crystal, system, functional, remark, result
reaction Ru(Me-amd)2* → Ru(CH3NC(CH2)NCH3)(Me-amd)* + H* on Ru(10-11), "Me-amd: N,N'-dimethylacetamidinate", RPBE//rev-vdW-DF2, this method puts whole depositions too far uphill, reaction energy (each species adsorbed separately) -0.33 eV
the reaction cyclo[C(CH3)CH2CH2CH2CH2]* → cyclo[C(CH3)CH2CH2CH2CH]* + H* on Si-terminated ZrSi2(021) (axes c < a < b), -, r²SCAN+rVV10//rev-vdW-DF2, not checked against measurements, reaction energy (each species adsorbed separately) -0.04 eV
the reaction PH* → H* + P* on Si-terminated PtSi(011) (axes b < a < c), -, optB88-vdW//rev-vdW-DF2, not checked against measurements, reaction energy (each species adsorbed separately) -0.26 eV
CH3CH2CH2(ads) → CH3CH2CH(ads) + H(ads) on Al-terminated γ-TiAl(110), -, optB88-vdW//rev-vdW-DF2, not checked against measurements, reaction energy (each species adsorbed separately) -0.46 eV
surface reaction SiClCH3(ads) → SiCH3(ads) + Cl(ads) on C49-TiSi2(021) with Si termination (lattice parameters a < c < b), -, RPBE//rev-vdW-DF2, not checked against measurements, reaction energy (each species adsorbed separately) -0.50 eV
the reaction CH3C(CH)CH* → CH3CCH* + CH* on Si-terminated Mo3Si(110), -, RPBE//rev-vdW-DF2, not checked against measurements, reaction energy (each species adsorbed separately) 0.82 eV
Mo(110) with a (2×1) array of threefold-coordinated O adatoms at a coverage of 0.5 ML, "reaction aniline → C6H6N* + H* (by C-H scission, on the surface's metal atoms), 1.12 nm² cell", optB88-vdW//r²SCAN+rVV10, not checked against measurements, "reaction energy (from the separated reactants to the adsorbed products, with the surface annealed) -0.97 eV"
"fluorinated (0001)-oriented alpha-phase Al2O3, fluorine areal density 15.3×10¹⁴ cm⁻²", "ligand transfer F* + AlCl(CH3)2 → Cl* + AlF(CH3)2, which hands Cl to a top Al atom (originally bonded to 3 O and 3 F; already with 2 Cl in place of as many F), 1.37 nm² cell", ωB97M-V//r²SCAN+rVV10, not checked against measurements; a state may be metastable, "reaction energy (from the separated reactants to the separated products, in the surface's lowest form found) 1.12 eV"
"Si(001) 2×1 surface with the first layer replaced by Ge, without co-adsorbates", "reaction C2H5* → H* + C2H4(g) (β-hydride elimination; the group's β H atom goes to a surface Ge atom that is two bonds from its site) at the two atoms of one dimer (Ge-C2H5 and Ge-H), 2.36 nm² cell", rev-vdW-DF2//r²SCAN+rVV10, "not checked against measurements; a state with two lone dangling bonds may have a lower, spin-polarized form; its electronic state is in doubt", reaction energy (to the separated products) 2.00 eV; desorption energy of the gaseous product 0.73 eV
the reaction Al(Me-amd)Cl2* → AlCl2* + Me-amd* on Al/Co-terminated CoAl(110), "Me-amd: N,N'-dimethylacetamidinate", r²SCAN+rVV10//rev-vdW-DF2, this method puts whole depositions too far uphill; the slab's lower magnetic state isn't used, reaction energy (each species adsorbed separately) 0.05 eV
bare W(110), "reaction Mo(NMe2)4 → C8H23MoN4* + H* (by C-H scission; Mo(NMe2)4 = tetrakis(dimethylamido)molybdenum) at a full inhibitor layer of acetylacetone (enol) (bound by Hacac → C5H7O2* + ½ H2; 2.7 per nm²), 1.48 nm² cell", optB88-vdW//r²SCAN+rVV10, "not checked against measurements; a product has no bond to the surface, and might desorb", reaction energy (from the separated reactants to the adsorbed products) -0.24 eV
five-coordinate site of GaF3(01-12), "ligand transfer F* + AlCl(CH3)2 → Cl* + AlF(CH3)2, which hands Cl to a top Ga atom (originally bonded to 5 F), 2.01 nm² cell", r²SCAN+rVV10, not checked against measurements; the ligand ends on another atom, reaction energy (from the separated reactants to the separated products) -0.43 eV